First-principles data

beta-La₂WO₆, holes by r2SCAN + SOC (remark: The holes are so heavy that they may hop rather than move in bands, which the calculation assumes) -> maximum power factor per unit relaxation time (PF/τ) at 300 K 4.5 ×10¹⁰ W/(m K² s), maximum power factor per unit relaxation time (PF/τ) at 600 K 4.5 ×10¹⁰ W/(m K² s), maximum power factor per unit relaxation time (PF/τ) at 900 K 4.8 ×10¹⁰ W/(m K² s)
β-zirconium nitride iodide, electrons by HSE06 + SOC -> maximum power factor per unit relaxation time (PF/τ) at 300 K 12 ×10¹⁰ W/(m K² s), maximum power factor per unit relaxation time (PF/τ) at 600 K 23 ×10¹⁰ W/(m K² s), maximum power factor per unit relaxation time (PF/τ) at 900 K 35 ×10¹⁰ W/(m K² s)
TlH2PO4 in P21/c, holes by HSE06 + SOC -> maximum power factor per unit relaxation time (PF/τ) at 300 K 8.7 ×10¹⁰ W/(m K² s), maximum power factor per unit relaxation time (PF/τ) at 600 K 21 ×10¹⁰ W/(m K² s), maximum power factor per unit relaxation time (PF/τ) at 900 K 29 ×10¹⁰ W/(m K² s)
IrAsP in P2₁/c, No. 14, electrons by HSE06 + SOC -> peak relaxation-time-normalized power factor at 300 K with S at least 100 μV K⁻¹ in absolute value 4.5 ×10¹⁰ W/(m K² s)
Ba2Bi2O2S3 in C2/m, holes by r2SCAN + SOC -> maximum power factor per unit relaxation time (PF/τ) at 300 K 10 ×10¹⁰ W/(m K² s), maximum power factor per unit relaxation time (PF/τ) at 600 K 28 ×10¹⁰ W/(m K² s), maximum power factor per unit relaxation time (PF/τ) at 900 K 40 ×10¹⁰ W/(m K² s)
GeSbS in Pnna, No. 52, electrons by r2SCAN + SOC -> maximum power factor per unit relaxation time (PF/τ) at 300 K 14 ×10¹⁰ W/(m K² s), maximum power factor per unit relaxation time (PF/τ) at 600 K 34 ×10¹⁰ W/(m K² s), maximum power factor per unit relaxation time (PF/τ) at 900 K 46 ×10¹⁰ W/(m K² s)
tetragonal diruthenium trisilicide, holes by r2SCAN + SOC (remark: The undoped crystal's own electrons and holes change the coefficient by 10 μV/K or more up to 10¹⁸ per cm³ at 600 K and up to 10¹⁹ at 900 K, and the second set's often at heavier doping and lower temperature too. Those values hang on the gap, and on giving electrons and holes the same relaxation time. HSE06 gives these bands a gap of 0.87 eV) -> maximum power factor per unit relaxation time (PF/τ) at 300 K 6.6 ×10¹⁰ W/(m K² s), maximum power factor per unit relaxation time (PF/τ) at 600 K 17 ×10¹⁰ W/(m K² s), maximum power factor per unit relaxation time (PF/τ) at 900 K 27 ×10¹⁰ W/(m K² s)
GeSb4S7 in P21/m, holes by r2SCAN + SOC (remark: The undoped crystal's own electrons and holes change the coefficient by 10 μV/K or more up to 10¹⁸ per cm³ at 900 K, and the second set's often at heavier doping and lower temperature too. Those values hang on the gap, and on giving electrons and holes the same relaxation time. r2SCAN usually makes a gap too narrow. HSE06 gives these bands a gap of 1.58 eV) -> maximum power factor per unit relaxation time (PF/τ) at 300 K 5.3 ×10¹⁰ W/(m K² s), maximum power factor per unit relaxation time (PF/τ) at 600 K 12 ×10¹⁰ W/(m K² s), maximum power factor per unit relaxation time (PF/τ) at 900 K 19 ×10¹⁰ W/(m K² s)